First-principles data

HSEsol run on monoclinic ZrO2 (P21/c), Nb on Zr's site next to Y on Zr's site, in its lowest form at each charge (remark: not checked against measurements) finished: relaxation volume in charge state +1 with the Fermi level at the valence band maximum = 0.8 Å3, charge-state +1 relaxation volume, Fermi level pinned to the conduction band edge = 1.8 Å3
r2SCAN with HSE06 band edges run on sphalerite (zinc(II) sulfide), B interstitial defect (Bᵢ) (remark: a lower state may be missing; an unsure finite-size correction; the host's gap may be too narrow) finished: (3+/1+) charge transition level above the VBM = 1.28 eV, (3+/1+) charge transition level below the CBM = 2.10 eV
DFT-PBEsol run on polar orthorhombic ZrO₂ (Pca2₁) with N on 3.12% of anion sites, charge-compensated by vacancies on 1.56% of O sites, (111) film at -2% biaxial strain, Zr32O61N2 cell, uniform polarization reversal with oxygen crossing the cation planes, through Pbcm (remark: not checked against measurements) finished: transition-state energy for polarization switching, relative to the initial polar state = 135.9 meV per formula unit, energy of the switched state relative to the initial state, with the dopant sites unchanged = 17.3 meV per formula unit, spontaneous polarization P_s (half the switched charge along c) = 66.7 μC cm⁻²
DD-r2SCAN run on diamond-cubic Ge (Fd-3m), As on Ge's site next to a vacancy of Ge, in its lowest form at each charge finished: relaxation volume in charge state -2 with the Fermi level at the valence band maximum = -16.0 Å3, charge-state -2 relaxation volume, Fermi level pinned to the conduction band edge = -31.5 Å3, lower bound over defect orientations of the formation energy change per unit tensile biaxial strain in the (001) plane, charge -2, Fermi level at VBM = 75 meV/%, maximum dE_f/dε over defect orientations for biaxial tensile strain in the (001) plane, q = -2, E_F at the VBM = 138 meV/%, dE_f/dε for uniaxial stress ∥ [110] (ε > 0 in tension, q = -2, E_F = E_VBM, min. over orientations) = 15 meV/%, maximum strain derivative of the defect formation energy over orientations, uniaxial tension along [110], charge state -2, Fermi level at the VBM = 120 meV/%
r2SCAN+rVV10//rev-vdW-DF2 run on IrF₆* + Si* → IrF₅* + SiF* on Ir(211) (3.7 Si/nm² precoverage), 1.09 nm² cell (remark: the same calculation in rev-vdW-DF2 missed its lab check on clean surfaces' barriers; it may split as it lands; only an estimate, as no saddle converged) finished: activation energy E_a (reference: reactants adsorbed separately) = 0.70 eV
PBEsol ΔSCF on r2SCAN+rVV10 geometries run on aminated m-HfO₂(001) surface with bridging NH₂ and bridging OH coverages of 3.8 and 3.8 nm⁻², respectively, O atom (in C7H5CoO2; bonded to C, and to 2 Hf of the surface) of reacted CoCp(CO)2 (turned into C7H7CoNO2 (with NH2 from the slab, on Hf)), coverage 0.95 per nm² (remark: not checked against measurements; the surface is metastable, as it has a lower form; other products may be lower; less sure, as electrons probably drifted into a level that the hole pulls down) finished: core-level O 1s binding-energy shift (relative to O bonded to C in gaseous CoCp(CO)2) = -2.68 eV
r2SCAN-D4/SMD//B3LYP-D4 run on wet-chemical oxidation of the Ge-Ge bond in the germanium model cluster Ge(GeH₃)₃-GeH₃ by aqueous H₂O₂ containing HCl, 3 further explicit waters, etchant at 1 mol/L, its parts already together, one-step oxidation (remark: this method missed its lab check; ωB97M-V's barriers for Ge and SiGe are far above those from measured etch rates) finished: activation free energy at 25 °C (largest rise from the reactants or any earlier minimum) = 93.4 kJ/mol, lg(k/s⁻¹) per bond from Eyring theory at 25 °C and c(preassociated etchant) = 1 mol/L = -3.6
r2SCAN ΔSCF on r2SCAN+rVV10 geometries run on α-quartz SiO₂(0001) with a geminal silanol density of 9.7 nm⁻², O atom (in a molecule with no bond to the surface; bonded to H and C; donating an H bond to O) of intact adsorbed acetic acid, coverage 0.70 per nm² (remark: not checked against measurements) finished: O 1s CLS vs. gaseous AcOH (O site bonded to H and C) = -0.27 eV, initial-state part of the O 1s BE shift, referenced to O bonded to H and C in gaseous AcOH = 0.82 eV, final-state contribution to the O 1s core-level shift vs. gas-phase AcOH O bonded to H and C = -1.09 eV